First-principles data

Compound	Symmetry	Case	Functional	Remark	Surface energy σ [J/m^2]	measured
B2NP	R3m	(11-20) surface, 4.3 Å film	PW91	doubtful: it includes the strain energy of another functional's geometry	0.9	-
NiCuAl3	P3m1	(11-20) surface, 4.1 Å film	EAM (force field)	-	1.1	-
InGaAs2	P3m1	(11-20) surface, 6.3 Å film	SevenNet-l3i5 (machine-learned potential)	-	0.4	-
TiMoCS	P-6m2	(11-20) surface, 8.0 Å film	PET-OMat-S (machine-learned potential)	-	1.6	-
SrNi2Ge2(100) surface	I4/mmm, #139	thickness t = 4.2 Å	DFT (PBEsol)	doubtful: it includes the strain energy of another functional's geometry	1.1	-
SrPd2BiP(110) surface	I4mm, #107	thickness t = 8.9 Å	DFT-LDA	doubtful: it includes the strain energy of another functional's geometry	0.7	-
VSnH(11-20) surface	P-6m2, #187	thickness t = 6.5 Å	revPBE	doubtful: it includes the strain energy of another functional's geometry	1.1	-
KO3Br	R3m	(11-20) surface, 5.9 Å film	PBE+D4	-	0.2	-
Ge3C(11-20) surface	P3m1, #156	thickness t = 7.1 Å	DFT (PBE)	doubtful: it includes the strain energy of another functional's geometry	0.2	-
C54 TiSi2(010) surface	Fddd, #70	thickness t = 8.3 Å	DFT (PBE)	-	1.9	-
Ni3Sn4	C2/m	(001) surface, 14.9 Å film	DFT (PBE)	doubtful: it includes the strain energy of another functional's geometry	1.0	-
Cu	Fm-3m	(110) surface, 3.8 Å film	DFT (PBEsol)	-	1.9	Cu (fcc, Fm-3m): mean surface energy = 1.75 J/m²
La3LuO6	P3m1	(11-20) surface, 3.9 Å film	PET-OMat-S (machine-learned potential)	-	0.8	-
monoclinic CaC2-II(010) surface	-	thickness t = 8.2 Å	DFT-LDA	doubtful: it includes the strain energy of another functional's geometry	1.1	-
TaSi2(001) surface	Fddd, #70	thickness t = 13.0 Å	DFT (PBE)	-	2.2	-
MgCd2Te3(010) surface	Imm2, #44	thickness t = 20.6 Å	PET-OMAD-S (machine-learned potential)	-	0.3	-